First-principles data

Hf2Pd2In (P4/mbm) was studied in r2SCAN + spin-orbit coupling (remark: not checked against measurements; the lattice has imaginary phonons at 295 K in one or more functionals), where its G/A (ballistic) across (001) equals 0.700 ×10¹⁵ S/m², its G/A (ballistic) across (100) equals 0.274 ×10¹⁵ S/m², its G/A (ballistic) across (110) equals 0.254 ×10¹⁵ S/m², its G/A (ballistic) across (101) equals 0.649 ×10¹⁵ S/m², its G/A (ballistic) across (111) equals 0.612 ×10¹⁵ S/m² and its orientation-averaged ballistic conductance per unit area equals 0.449 ×10¹⁵ S/m².
Mg3FeAl9Si5 (P-62m) (r2SCAN structure) was studied in r²SCAN, where its G/A (ballistic) across (0001) equals 0.242 ×10¹⁵ S/m², its G/A (ballistic) across (101̄0) equals 0.248 ×10¹⁵ S/m², its G/A (ballistic) across (112̄0) equals 0.252 ×10¹⁵ S/m² and its G/A (ballistic) across (101̄1) equals 0.251 ×10¹⁵ S/m².
Within LAK, Ti2AlC MAX phase (P63/mmc) (remark: not checked against measurements) is found to have a G/A (ballistic) across (0001) of 0.187 ×10¹⁵ S/m², a G/A (ballistic) across (101̄0) of 0.546 ×10¹⁵ S/m², a G/A (ballistic) across (112̄0) of 0.526 ×10¹⁵ S/m², a G/A (ballistic) across (101̄1) of 0.542 ×10¹⁵ S/m² and an orientation-averaged ballistic conductance per unit area of 0.458 ×10¹⁵ S/m².
NiZrSi (Pnma) (r²SCAN meta-GGA geometry, axes labelled c, a, b from longest to shortest) was studied in GGA-PBEsol, where its G/A (ballistic) across (001) equals 0.0960 ×10¹⁵ S/m², its G/A (ballistic) across (100) equals 0.0763 ×10¹⁵ S/m², its G/A (ballistic) across (010) equals 0.102 ×10¹⁵ S/m², its G/A (ballistic) across (110) equals 0.0979 ×10¹⁵ S/m², its G/A (ballistic) across (101) equals 0.0915 ×10¹⁵ S/m² and its G/A (ballistic) across (011) equals 0.101 ×10¹⁵ S/m².
Within HSE06, NiB (Cmcm) (remark: not checked against measurements) is found to have a G/A (ballistic) across (001) of 0.845 ×10¹⁵ S/m², a G/A (ballistic) across (100) of 0.613 ×10¹⁵ S/m², a G/A (ballistic) across (010) of 0.687 ×10¹⁵ S/m², a G/A (ballistic) across (110) of 0.623 ×10¹⁵ S/m², a G/A (ballistic) across (101) of 0.687 ×10¹⁵ S/m² and a G/A (ballistic) across (011) of 0.793 ×10¹⁵ S/m².
Within GGA-PBEsol, scandium digermanide (Cmcm) (remark: not checked against measurements) is found to have a G/A (ballistic) across (111) of 0.630 ×10¹⁵ S/m² and an orientation-averaged ballistic conductance per unit area of 0.600 ×10¹⁵ S/m².
Within GGA-PBEsol, GaCuHf (P6₃/mmc) (r2SCAN lattice parameters and atomic positions) (remark: the lattice has imaginary phonons at 295 K in one or more functionals) is found to have a G/A (ballistic) across (0001) of 0.760 ×10¹⁵ S/m², a G/A (ballistic) across (101̄0) of 0.649 ×10¹⁵ S/m², a G/A (ballistic) across (112̄0) of 0.669 ×10¹⁵ S/m² and a G/A (ballistic) across (101̄1) of 0.734 ×10¹⁵ S/m².
Mn5Si3-type Y₅Si₃ (r2SCAN lattice parameters and atomic positions) was studied in r²SCAN, where its G/A (ballistic) across (0001) equals 0.199 ×10¹⁵ S/m², its G/A (ballistic) across (101̄0) equals 0.162 ×10¹⁵ S/m², its G/A (ballistic) across (112̄0) equals 0.161 ×10¹⁵ S/m² and its G/A (ballistic) across (101̄1) equals 0.193 ×10¹⁵ S/m².
Ni2Ga3 (P-3m1) (r2SCAN structure) was studied in r2SCAN + spin-orbit coupling, where its G/A (ballistic) across (0001) equals 0.461 ×10¹⁵ S/m², its G/A (ballistic) across (101̄0) equals 0.608 ×10¹⁵ S/m², its G/A (ballistic) across (112̄0) equals 0.597 ×10¹⁵ S/m² and its G/A (ballistic) across (101̄1) equals 0.577 ×10¹⁵ S/m².
cuprostibite (dicopper antimonide) (r2SCAN lattice parameters and atomic positions) was studied in GGA-PBEsol, where its G/A (ballistic) across (001) equals 0.601 ×10¹⁵ S/m², its G/A (ballistic) across (100) equals 0.703 ×10¹⁵ S/m², its G/A (ballistic) across (110) equals 0.688 ×10¹⁵ S/m², its G/A (ballistic) across (101) equals 0.666 ×10¹⁵ S/m² and its G/A (ballistic) across (111) equals 0.670 ×10¹⁵ S/m².
Within LAK, Sn₄La₃ (Cmcm) (r2SCAN-optimized geometry with lattice parameters a < b < c) is found to have a G/A (ballistic) across (111) of 0.209 ×10¹⁵ S/m².
Sn₂CuLi₂ (I4₁/amd) (r2SCAN lattice parameters and atomic positions) was studied in GGA-PBEsol, where its G/A (ballistic) across (001) equals 0.397 ×10¹⁵ S/m², its G/A (ballistic) across (100) equals 0.454 ×10¹⁵ S/m², its G/A (ballistic) across (110) equals 0.461 ×10¹⁵ S/m², its G/A (ballistic) across (101) equals 0.455 ×10¹⁵ S/m² and its G/A (ballistic) across (111) equals 0.461 ×10¹⁵ S/m².
Within r²SCAN, LiTi3S6 (P-3m1) (r2SCAN structure) (remark: without dispersion, so weakly bound layers or chains may lie too far apart) is found to have a G/A (ballistic) across (0001) of 0.0428 ×10¹⁵ S/m², a G/A (ballistic) across (101̄0) of 0.310 ×10¹⁵ S/m², a G/A (ballistic) across (112̄0) of 0.312 ×10¹⁵ S/m² and a G/A (ballistic) across (101̄1) of 0.305 ×10¹⁵ S/m².
Nb₃B₄ (Immm) (r2SCAN-optimized geometry with lattice parameters a < b < c) was studied in r2SCAN + spin-orbit coupling, where its G/A (ballistic) across (111) equals 0.725 ×10¹⁵ S/m².
Within r²SCAN, NiCuSb2 (P-3m1) (remark: not checked against measurements) is found to have a G/A (ballistic) across (0001) of 0.564 ×10¹⁵ S/m², a G/A (ballistic) across (101̄0) of 0.690 ×10¹⁵ S/m², a G/A (ballistic) across (112̄0) of 0.700 ×10¹⁵ S/m², a G/A (ballistic) across (101̄1) of 0.635 ×10¹⁵ S/m² and an orientation-averaged ballistic conductance per unit area of 0.645 ×10¹⁵ S/m².
Within HSE06, Al₈Cu₄Ca (I4/mmm) (r2SCAN lattice parameters and atomic positions) is found to have a G/A (ballistic) across (001) of 0.375 ×10¹⁵ S/m², a G/A (ballistic) across (100) of 0.383 ×10¹⁵ S/m², a G/A (ballistic) across (110) of 0.424 ×10¹⁵ S/m², a G/A (ballistic) across (101) of 0.389 ×10¹⁵ S/m² and a G/A (ballistic) across (111) of 0.406 ×10¹⁵ S/m².
Within HSE06, In₄Pd₂Y₅ (Pbam) (r2SCAN-optimized geometry with lattice parameters c < a < b) is found to have a G/A (ballistic) across (111) of 0.400 ×10¹⁵ S/m².
Sn₂Mo (P6₂22) (r2SCAN lattice parameters and atomic positions) was studied in r²SCAN, where its G/A (ballistic) across (0001) equals 0.132 ×10¹⁵ S/m², its G/A (ballistic) across (101̄0) equals 0.285 ×10¹⁵ S/m², its G/A (ballistic) across (112̄0) equals 0.286 ×10¹⁵ S/m² and its G/A (ballistic) across (101̄1) equals 0.277 ×10¹⁵ S/m².
Within r²SCAN, cubic Laves phase ScAl₂ (remark: not checked against measurements) is found to have a G/A (ballistic) across (001) of 0.529 ×10¹⁵ S/m², a G/A (ballistic) across (110) of 0.544 ×10¹⁵ S/m², a G/A (ballistic) across (111) of 0.544 ×10¹⁵ S/m² and an orientation-averaged ballistic conductance per unit area of 0.543 ×10¹⁵ S/m².
Cu₂Lu (Imma) (r2SCAN-optimized geometry with lattice parameters a < b < c) was studied in r²SCAN, where its G/A (ballistic) across (001) equals 0.539 ×10¹⁵ S/m², its G/A (ballistic) across (100) equals 0.776 ×10¹⁵ S/m², its G/A (ballistic) across (010) equals 0.536 ×10¹⁵ S/m², its G/A (ballistic) across (110) equals 0.764 ×10¹⁵ S/m², its G/A (ballistic) across (101) equals 0.727 ×10¹⁵ S/m² and its G/A (ballistic) across (011) equals 0.541 ×10¹⁵ S/m².
Within LAK, PtTiSi (Pnma) (r²SCAN meta-GGA geometry, axes labelled c, a, b from longest to shortest) is found to have a G/A (ballistic) across (111) of 0.0820 ×10¹⁵ S/m².
Within HSE06, Ni₁₃Lu₄C₄ (Cmmm) (r2SCAN-optimized geometry with lattice parameters c < a < b) is found to have a G/A (ballistic) across (001) of 0.230 ×10¹⁵ S/m², a G/A (ballistic) across (100) of 0.290 ×10¹⁵ S/m², a G/A (ballistic) across (010) of 0.250 ×10¹⁵ S/m², a G/A (ballistic) across (110) of 0.301 ×10¹⁵ S/m², a G/A (ballistic) across (101) of 0.242 ×10¹⁵ S/m² and a G/A (ballistic) across (011) of 0.242 ×10¹⁵ S/m².
Within r²SCAN, PbBa (Cmcm) (r2SCAN-optimized geometry with lattice parameters c < a < b) is found to have a G/A (ballistic) across (001) of 0.160 ×10¹⁵ S/m², a G/A (ballistic) across (100) of 0.125 ×10¹⁵ S/m², a G/A (ballistic) across (010) of 0.0597 ×10¹⁵ S/m², a G/A (ballistic) across (110) of 0.120 ×10¹⁵ S/m², a G/A (ballistic) across (101) of 0.152 ×10¹⁵ S/m² and a G/A (ballistic) across (011) of 0.151 ×10¹⁵ S/m².
Within r2SCAN + spin-orbit coupling, NiAs-type SnCu (P6₃/mmc) (remark: not checked against measurements) is found to have a G/A (ballistic) across (0001) of 0.801 ×10¹⁵ S/m², a G/A (ballistic) across (101̄0) of 0.836 ×10¹⁵ S/m², a G/A (ballistic) across (112̄0) of 0.838 ×10¹⁵ S/m², a G/A (ballistic) across (101̄1) of 0.810 ×10¹⁵ S/m² and an orientation-averaged ballistic conductance per unit area of 0.810 ×10¹⁵ S/m².
IrNb (Pmma) (r2SCAN-relaxed structure, b < c < a) was studied in r2SCAN + spin-orbit coupling, where its G/A (ballistic) across (001) equals 0.784 ×10¹⁵ S/m², its G/A (ballistic) across (100) equals 0.623 ×10¹⁵ S/m², its G/A (ballistic) across (010) equals 0.950 ×10¹⁵ S/m², its G/A (ballistic) across (110) equals 0.952 ×10¹⁵ S/m², its G/A (ballistic) across (101) equals 0.786 ×10¹⁵ S/m² and its G/A (ballistic) across (011) equals 0.974 ×10¹⁵ S/m².
Sc4Rh7Ge6 (Im-3m) (r2SCAN structure) was studied in r²SCAN, where its G/A (ballistic) across (001) equals 0.341 ×10¹⁵ S/m², its G/A (ballistic) across (110) equals 0.357 ×10¹⁵ S/m² and its G/A (ballistic) across (111) equals 0.360 ×10¹⁵ S/m².
Within r²SCAN, SrIn2 (P63/mmc) (r2SCAN structure) is found to have a G/A (ballistic) across (0001) of 0.0447 ×10¹⁵ S/m², a G/A (ballistic) across (101̄0) of 0.0780 ×10¹⁵ S/m², a G/A (ballistic) across (112̄0) of 0.0786 ×10¹⁵ S/m² and a G/A (ballistic) across (101̄1) of 0.0725 ×10¹⁵ S/m².
B2 TlMg (Pm3̄m) (r2SCAN lattice parameters and atomic positions) was studied in LAK, where its G/A (ballistic) across (001) equals 0.774 ×10¹⁵ S/m², its G/A (ballistic) across (110) equals 0.854 ×10¹⁵ S/m² and its G/A (ballistic) across (111) equals 0.896 ×10¹⁵ S/m².
rocksalt yttrium monosulfide (Fm3̄m) (r2SCAN lattice parameters and atomic positions) was studied in GGA-PBEsol, where its G/A (ballistic) across (001) equals 0.698 ×10¹⁵ S/m², its G/A (ballistic) across (110) equals 0.762 ×10¹⁵ S/m² and its G/A (ballistic) across (111) equals 0.785 ×10¹⁵ S/m².
Within r²SCAN, CuCa₂ (Pnma) (r²SCAN meta-GGA geometry, axes labelled c, a, b from longest to shortest) (remark: without dispersion, so weakly bound layers or chains may lie too far apart) is found to have a G/A (ballistic) across (001) of 0.356 ×10¹⁵ S/m², a G/A (ballistic) across (100) of 0.360 ×10¹⁵ S/m², a G/A (ballistic) across (010) of 0.384 ×10¹⁵ S/m², a G/A (ballistic) across (110) of 0.391 ×10¹⁵ S/m², a G/A (ballistic) across (101) of 0.350 ×10¹⁵ S/m² and a G/A (ballistic) across (011) of 0.399 ×10¹⁵ S/m².
Sn₂Nb (Fddd) (r2SCAN-optimized geometry with lattice parameters a < b < c) was studied in r2SCAN + spin-orbit coupling, where its G/A (ballistic) across (001) equals 0.291 ×10¹⁵ S/m², its G/A (ballistic) across (100) equals 0.331 ×10¹⁵ S/m², its G/A (ballistic) across (010) equals 0.386 ×10¹⁵ S/m², its G/A (ballistic) across (110) equals 0.355 ×10¹⁵ S/m², its G/A (ballistic) across (101) equals 0.328 ×10¹⁵ S/m² and its G/A (ballistic) across (011) equals 0.380 ×10¹⁵ S/m².
MgHg (Pm-3m) (r2SCAN structure) was studied in r2SCAN + spin-orbit coupling, where its G/A (ballistic) across (001) equals 0.789 ×10¹⁵ S/m², its G/A (ballistic) across (110) equals 0.860 ×10¹⁵ S/m² and its G/A (ballistic) across (111) equals 0.900 ×10¹⁵ S/m².